Vacancy-trapped carbon in hexagonal ruthenium metal (P63/mmc) (C adjacent to 5 Ru) was studied in r²SCAN (remark: not checked against measurements), where its vacancy trapping energy of interstitial carbon neglecting zero-point energy (positive when trapping is favorable) equals 0.95 eV and its interstitial C–vacancy binding energy including zero-point energy (positive = attractive) equals 0.97 eV.
gaseous IrBr(CO) (name: bromo(carbonyl)iridium) was studied in ωB97M-V//ωB97X-D3(BJ), where its multiplicity of the most stable spin state equals 3.
an interstitial N2 in amorphous InGaZnO_x (In:Ga:Zn = 1:3:2) (at a void-edge site hosting molecular N2 at q = 0, neither N coordinated to a metal, EF = EC, N2 gas reference) was studied in r²SCAN (remark: a learned potential made the glass; not checked against measurements; without dispersion; one site in one model), where its E_f (q = 0) equals 0.66 eV.
Within HSE06 on r2SCAN geometries, an O atom (bonded to 1 In and 3 Zn at 1.96 to 2.10 Å) in amorphous InZnO_x (In/Zn = 1/3) (defect-free, melt-quenched sample 2) (remark: such values missed their lab check; a learned potential made the glass) is found to have a ¹⁷O NMR quadrupolar coupling parameter C_Q of 3.60 MHz.
Within r2SCAN+rVV10, polar orthorhombic (Pca21) HfO2 with Sc on 6.25% of the cation sites and Ta on 6.25% of the cation sites (stress-free, one quasi-random Hf28Sc2Ta2O64 cell, uniform polarization reversal through the tetragonal structure) (remark: this method missed its lab check; real films switch at far lower fields) is found to have an intrinsic Ec from the steepest slope of the path (forward) of 17.5 MV/cm and an intrinsic coercive field from max. dE/dP along the path, backward switching of 20.0 MV/cm.
Within HSE06-D3(BJ)//r2SCAN+rVV10, the etch step (*N)3Si(NH2) + HF(g) → (*N)3SiF + NH3(g) (HF replacing NH2) on a-Si3N4 surface at coverages of 4.3 nm⁻² for NH2 and 4.3 nm⁻² for NH (scission of the 1.72 Å bond at the Si with starting Si-N bonds of 1.72, 1.75, 1.77 and 1.77 Å, in-plane cell area 1.16 nm²) (remark: its edge-sharing tetrahedra may be unusually reactive; one patch of a glass that a learned potential made; one site of one small amorphous model; the surface is metastable, as it has a lower form) is found to have a calculated band gap Eg of the thin slab after reaction (surface states included, any gas-phase product removed) of 4.51 eV, a top of the slab's occupied states relative to vacuum at the end of the step, with any evolved gas removed of -5.37 eV and a slab LUMO energy vs. vacuum after reaction, with any gas-phase product removed of -0.85 eV.
AlBr2I adsorbed on the Al/Sc termination of Al3Sc(111) was studied in rev-vdW-DF2 (remark: some starts fell apart, so it may be short-lived), where its adsorption-induced change in zero-point energy equals 0 eV, its Bader charge on the adsorbate (net) equals -0.98 e, its work function shift on adsorption at 1 adsorbate per 1.16 nm² equals 0.50 eV and its highest harmonic vibrational frequency of the adsorbate equals 385 cm^-1.
Within scalar-relativistic PBE0, an isolated pair of neutral K and Pb atoms (lowest electronic state found, head-on collision, by centre-of-mass energy) (remark: not checked against measurements) is found to have a classical turning point at 300 eV of 0.890 angstrom, a classical turning point at 1000 eV of 0.641 angstrom and a classical turning point at 3000 eV of 0.4486 angstrom.
Within r2SCAN+rVV10 on rev-vdW-DF2 geometries, an ordered monolayer of the phosphonic acid C18H39O3P (R-PO(OH)2 → RPO3H* + H*, R = octadecyl, H* on a surface anion) on bare (-111)-oriented monoclinic ZrO2 surface (2-molecule cell, 4.51 molecules/nm²) (remark: this kind of calculation missed its lab check; such changes were mostly too negative; a proton has passed between the heads, so the equation gives their average form) is found to have a work function change upon coating (vacuum level shift, no band bending) of -0.99 eV.
B on Si's site in beta-MoSi2 (P6222) (with the pure elements as reservoirs) was studied in rev-vdW-DF2 with HSE06 band edges (remark: an unsure finite-size correction; not checked against measurements), where its defect formation energy at mid-gap equals 0.78 eV and its preferred defect charge q with the electron chemical potential at mid-gap equals -1 e.
A Zn atom (bonded to 4 O; 3.72 Å from the defect) at an O vacancy (charge +2; the missing O was bonded to 4 In; nearest metals In at 1.7 Å, In at 2.1 Å, In at 2.3 Å, In at 2.5 Å and Zn at 3.2 Å) in a-InGaZnO (In:Ga:Zn = 5:1:6) was studied in HSE06 on r2SCAN geometries (remark: such values missed their lab check; a learned potential made the glass; includes a lasting rearrangement of the glass), where its ⁶⁷Zn C_Q equals 24.1 MHz.
the gas-phase dissociation MoCl3(NEtMe)⁺ → MoCl2(NEtMe)⁺ (rearranged) + Cl was studied in ωB97M-V//ωB97X-D3(BJ) (remark: not checked against measurements), where its 0 K dissociation energy equals 3.48 eV.
Within optB88-vdW//rev-vdW-DF2, Al(CH3CH(CH2)CH3) adsorbed on Al/Ir-terminated IrAl(110) (remark: the same calculation in rev-vdW-DF2 missed its lab check) is found to have an energy of formation from Al(s), CH4(g) and H2(g) of 0.40 eV.
Within rev-vdW-DF2, CH3CH(CH2)NCH adsorbed on the Al/Co termination of CoAl(110) is found to have a Bader charge on the adsorbate (net) of -1.53 e, a work function shift on adsorption at 1 adsorbate per 0.91 nm² of -0.84 eV and a highest harmonic vibrational frequency of the adsorbate of 3019 cm^-1.
The reaction SiH2Cl2(g) + Cl* → H* + SiHCl3(g) (exchange with a surface group; the two bonds swap partners) at a surface Ge atom on Cl-covered Ge(111) (A = 1.25 nm² per surface cell) was studied in HSE06-D3(BJ)//r2SCAN+rVV10 with a ωB97M-V cluster correction (remark: not checked against measurements), where its adsorption energy prior to reaction, negative for binding equals -0.29 eV, its energy of the separated products relative to the separated reactants equals -0.31 eV, its reaction energy ΔE, separated reactants → adsorbed products (before desorption) equals -0.68 eV and its energy needed to release the adsorbed product into the gas phase equals 0.37 eV.
Within PBEsol, w-ZnO:Mg with Mg at 33.3% of cation sites ((0001) layer biaxially strained by -1%, one Zn32Mg16O48 quasirandom cell, no configurational averaging) (remark: not checked against measurements) is found to have a longitudinal acoustic velocity along c (open circuit) of 6.93 km s⁻¹.